When GeP<sub>3</sub> (R-3m, No. 166) is calculated with PBEsol, the E<sub>f</sub> is -0.05 eV/atom.
We ran r²SCAN on ScAuC (P63mc) and found that its E<sub>f</sub> is 0.02 eV/atom.
We ran PBE on HfZrCN (P3m1, No. 156) and found that its E<sub>f</sub> is -1.22 eV/atom.
When TaVN (P4/nmm) is calculated with r²SCAN, the E<sub>f</sub> is -1.00 eV/atom.